DFT results

| compound | symmetry | method | density of electronic states g(E) within roughly 0.4 eV on either side of the Fermi level [states/eV per atom] |
|---|---|---|---|
| ScTe₂ | P1̄ | rev-vdW-DF2 | 0.220 |